Crystal; Symmetry; Functional; Result
Al5PdY; #123; r2SCAN; formation energy -0.56 eV atom⁻¹
CuAgNiCo; #25; LDA; wavenumber of the lowest-lying optical phonon at the Brillouin zone centre (negative if imaginary) 102.0 cm^-1
Hf3Zr3GeSi2; P-62m; PET-OMat-S (machine-learned potential); wavenumber of the lowest-lying optical phonon at the Brillouin zone centre (negative if imaginary) 77.57 cm^-1
Ba4SSe3; #65; r2SCAN; atomic volume 35.8 A^3/atom